{"formula": "InPdAu2", "sg": "P3m1, trigonal", "xc": "GGA-PBEsol", "c-axis resistivity scaling figure of merit (ρ_0λ) [10⁻¹⁶ Ω m²]": 12.90}